First-principles data

DFT (r2SCAN) predicts that (111) cleavage through a layer of substitutional P on Si sites in Si [Fd-3m] (phosphorus sheet concentration 3.9/nm², equivalent to 1 in every 2 primitive planar cells, neutral supercell, split at an interlayer distance of 2.36 Å) has a largest atomic magnetic moment (at a rigid opening of 0.65 Å) of 0.11 μB, a largest atomic magnetic moment (at a rigid opening of 0.9 Å) of 0.19 μB, a largest atomic magnetic moment (at a rigid opening of 1.4 Å) of 0.24 μB, a largest atomic magnetic moment (at a rigid opening of 2.2 Å) of 0.26 μB and a largest atomic magnetic moment (rigidly separated, far apart) of 0.26 μB.
RPBE on rescaled r2SCAN geometries predicts that a free-standing 2.95 nm thick (001) film of NbAs [I41md] (20 atomic layers, unlike faces with the top one Nb-terminated, with 8.3 H atoms/nm² adsorbed in an ordered layer on the top face) (remark: functionals differ widely on its moments) has a largest atomic magnetic moment of 0.00 μB.
DFT (r2SCAN) gives cleavage fracture on (111) planes in BN [F-43m] (complementary B- and N-terminated surfaces, initial interplanar distance 1.56 Å at the cleavage plane) (remark: may depend on the slab's thickness) a largest atomic magnetic moment (rigidly separated, far apart) of 0.51 μB.
RPBE on rescaled r2SCAN geometries gives a freestanding [110]-oriented nanowire, 1.18 nm in diameter, of OsSi [Pm-3m] (36 atoms per unit cell, composition Os18Si18) (remark: functionals differ widely on its moments; its moments gain little, and may vanish with more k-points) a largest atomic magnetic moment of 0.05 μB, a lowest atomic magnetic moment (negative if opposed to the largest) of 0.00 μB and a net sum of the atomic magnetic moments (per 36-atom cell) of 0.19 μB.
DFT (r2SCAN) predicts that a freestanding [100]-oriented nanowire, 0.47 nm in diameter, of Al3Hf [I4/mmm] (tI8 D0₂₂ lattice, 4 atoms per period along the axis, as Al3Hf) (remark: magnetic here, unlike the bulk, perhaps spuriously; functionals differ widely on its moments; another spin state competes) has a largest atomic magnetic moment of 0.15 μB, a lowest atomic magnetic moment (negative if opposed to the largest) of 0.01 μB and a net sum of the atomic magnetic moments (per 4-atom cell) of 0.31 μB.
DFT (r2SCAN) predicts that a freestanding [10-10]-oriented nanowire, 0.62 nm in diameter, of Al3Cu2 [P-3m1] (15 atoms per unit cell, composition Al9Cu6) (remark: magnetic here, unlike the bulk, perhaps spuriously; another spin state competes) has a largest atomic magnetic moment of 0.05 μB, a lowest atomic magnetic moment (negative if opposed to the largest) of -0.05 μB and a net sum of the atomic magnetic moments (per 15-atom cell) of 0.00 μB.
PBEsol on rescaled r2SCAN geometries predicts that a free-standing 0.44 nm diameter [10-10] nanowire of Ta2N [P-3m1] (6 atoms per repeat, as Ta4N2) (remark: functionals differ widely on its moments) has a largest atomic magnetic moment of 0.00 μB.
PBEsol on rescaled r2SCAN geometries gives a freestanding (111) thin film (t = 1.85 nm) of AlTi [P4/mmm] (slab of 8 atomic layers, Miller indices based on the 4-atom cell) (remark: a lower magnetic state may have been missed; functionals differ widely on its moments) a largest atomic magnetic moment of 0.48 μB, a lowest atomic magnetic moment (negative if opposed to the largest) of -0.01 μB and a net sum of the atomic magnetic moments (per 16-atom cell) of 1.08 μB.